DFT results

Hf on Ga's site next to Li on Ga's site in beta-Ga2O3 (C2/m) (charge -1, on the Ga site with 6 O at 1.94 to 2.07 Å, atom: Li with 6 O at 1.96 to 2.36 Å, part of the defect) was studied in HSE06 ΔSCF on r2SCAN geometries (remark: such values missed their lab check, which had only other elements), where its core-level Li 1s binding-energy shift (relative to Li on Ga's site at charge -2) equals 0.56 eV.
Within harmonic transition-state theory on RPBE//rev-vdW-DF2, the reaction CO* → C* + O* on Mo(321) precovered with 9.0 CO per nm² (1.11 nm² cell) (remark: the surface itself rearranges; the layer rearranges into a lower form than its reference; the layer has a lower arrangement that the search missed; counts from the reactant's rearranged layer; the search may have missed a lower arrangement of the layer; no saddle was found on the path) is found to have a log10 of the forward rate constant in s⁻¹ (200 °C) of 13.0, a log10 of the forward rate constant in s⁻¹ (300 °C) of 13.1 and a log10 of the forward rate constant in s⁻¹ (400 °C) of 13.1.
Within r2SCAN on HSE06 geometries, a cobalt interstitial defect in α-alumina (charge +1, spin 1, about S6 symmetry, nucleus: O with 4 Al at 1.88 to 2.03 Å and 1 Co at 2.05 Å, 2.05 Å from the atom with the most spin, mean of 6 alike) (remark: in a test radical the isotropic part was over 25% off the all-electron value) is found to have an isotropic ¹⁷O hyperfine coupling a of -20.6 MHz and an axial ¹⁷O hyperfine coupling b (A∥ = a + 2b) of -4.22 MHz.
O-site N with added H close to the a-Al$_2$O$_3$/a-InGaZnO$_4$ interface (0.2 Å into the amorphous InGaZnO4 from interface 1) was studied in DFT-HSE06 (remark: one site in one model; the passivant doesn't stay bonded at the defect; its depth differs with its charge), where its net spin moment (charge state +4) equals 0.00 μB.
Within LC-ωPBE-D3(BJ)/SMD//B3LYP-D4, the aqueous cleavage of the Ge-Ge bond of Ge(OH)2-Ge on an edge of a ten-atom cage cut from germanium and capped with H, as on a (100) face (a cluster model of germanium) by HF2⁻ (3 further explicit waters, etchant at 1 mol/L, an alternative to the lowest path found, direct path with no adduct) (remark: this method missed its lab check; ωB97M-V's barriers for Ge and SiGe are far above those from measured etch rates) is found to have a Gibbs energy barrier at 25 °C (largest rise from the reactants or any minimum reached first) of 139.2 kJ/mol.
Within r2SCAN+rVV10, a suspended 6-cation-layer-thick TiO$_2$ membrane cut parallel to the (101) plane of anatase (I41/amd) (2×1 cell, bare, doped with 1 Al for Ti and 1 F for O per 39 Å² cell, dopants in the second cation layer) (remark: not checked against measurements) is found to have a shortest distance from Al to F of 1.88 Å and a mean change in the bond vectors far from the dopants of 0.01 Å.
Within RPBE on rescaled r2SCAN geometries, an isolated [111] nanowire with a diameter of 0.61 nm, made of cubic hafnium nitride (HfN) (Fm$\bar{3}$m) (20 atoms per repeat, as Hf10N10, 300 K, current along the wire) (remark: not checked against measurements; partly reconstructed from the ideal cut; gapped, so only thermal carriers conduct and the value is very unsure; another spin state competes) is found to have a ballistic conductance of 0.0255 G₀, a ballistic conductance per cross-sectional area of 0.0066 ×10¹⁵ S/m², a ratio to the bulk's ballistic conductance per area of 0.0057 and a ratio to the bulk's conductivity (at the same constant relaxation time) of 0.0004.
amorphous Hf41Si11N48 was studied in DFT-r2SCAN (remark: not checked against measurements; a learned potential made the glass), where its density equals 9.89 g/cm³ and its rough bulk modulus equals 170 GPa.
Within HSE06 on r2SCAN geometries, an In atom (bonded to 5 O; to 6 O without the defect; 3.33 Å from the defect) at interstitial H (charge -1; as a hydroxyl; nearest metals In at 2.5 Å, In at 2.5 Å, In at 2.6 Å, In at 2.9 Å and In at 2.9 Å) in a-In-Zn-O (cation ratio In:Zn = 5:1) (remark: such values missed their lab check, which had only other elements; a learned potential made the glass; the structure isn't a minimum in HSE06; it may ionize in a larger cell; metals trap two of the electrons, and in HSE06 such forms are almost never as stable as charge +1; includes a lasting rearrangement of the glass) is found to have a quadrupole coupling C_Q of ¹¹⁵In of 189 MHz.
An O atom (bonded to 4 In at 2.18 to 2.25 Å) in a-In-Zn-O (cation ratio In:Zn = 1:2) (defect-free, quenched sample 5) was studied in LAK on r2SCAN geometries (remark: such values missed their lab check; a learned potential made the glass), where its quadrupole coupling C_Q of ¹⁷O equals 1.79 MHz.
ZnO, layered hexagonal, buckling suppressed by constraint, Cd dopant on 8.33% of cation sites (clamped to the wurtzite phase's (0001) plane at +2% biaxial strain, one quasi-random Zn44Cd4O48 cell) was studied in r2SCAN+rVV10, where its effective coordination number of Zn equals 3.5, its mean bond length of Zn equals 1.929 Å, its effective coordination number of Cd equals 4.3, its mean bond length of Cd equals 2.159 Å, its effective coordination number of O equals 3.4 and its mean bond length of O equals 1.939 Å.
An O atom (bonded to 1 In and 3 Ga; 3.65 Å from the defect) at interstitial H (charge -1; as a hydroxyl; nearest metals Ga at 2.6 Å, In at 2.7 Å, Ga at 2.8 Å, Ga at 2.9 Å and Ga at 3.2 Å) in amorphous In-Ga oxide (In:Ga = 1:5) was studied in HSE06 on r2SCAN geometries (remark: such values missed their lab check; a learned potential made the glass; metals trap two of the electrons, and in HSE06 such forms are almost never as stable as charge +1; includes a lasting rearrangement of the glass), where its quadrupole coupling C_Q of ¹⁷O equals 0.99 MHz.
Within rev-vdW-DF2//r2SCAN+rVV10, the reaction O(surface) + Cl2(g) → 2 Cl(surface) + 1/2 O2(g) on rearranged form of bare monoclinic ZrO2(001), after replacing 2.8 O per nm² by 2 Cl each (1.07 nm² cell) (remark: not checked against measurements; a rebuilt layer, which a real surface needn't reach) is found to have a mean reaction energy (from zero up to this coverage) of -1.01 eV.
Within B3LYP-D4/C-PCM with no outer waters, [CrO$_3$(C$_2$H$_4$O$_2$)] in water (tetrahedral, singlet, ligand bound by 1 carboxyl O, protonated at carboxyl O; ligand, in any protonation state: acetate) is found to have a bond length from Cr to the ligand's carboxyl O of 1.901 Å, a shortest bond length from Cr to oxo of 1.587 Å and a longest bond length from Cr to oxo of 1.599 Å.
Within rev-vdW-DF2//r2SCAN+rVV10, the reaction N(surface) + H2O(g) + 1/2 H2(g) → O(surface) + NH3(g) on initially bare ZrN(100) after substitution of 4.8 N/nm² by O (0.84 nm² cell) (remark: not checked against measurements) is found to have a mean reaction energy (from zero up to this coverage) of -0.27 eV and a mean reaction energy (from 2.4 per nm² up to this coverage) of -0.21 eV.
F solute at the (11$\bar{2}$4)[1$\bar{1}$00] symmetrical tilt grain boundary in hcp Ru (most stable interstitial site, one solute atom per 0.65 nm²) was studied in DFT-r2SCAN (remark: this method missed its lab check), where its segregation energy from a substitutional site in bulk Ru (negative if bound) equals -1.82 eV.